Calculated properties

Calculations on an O atom (bonded to 1 In, 1 Ga and 2 Zn; 3.78 Å from the defect) at an O vacancy (charge 0; the missing O was bonded to 1 In and 2 Ga; nearest metals Ga at 1.7 Å, In at 2.0 Å, Ga at 2.1 Å, Ga at 3.0 Å and Zn at 3.3 Å) in melt-quenched amorphous InGaZnO4 (quench rate 270 K/ps) with LAK on r2SCAN geometries (remark: such values missed their lab check; a learned potential made the glass) yield a quadrupole coupling C_Q of ¹⁷O of 2.96 MHz.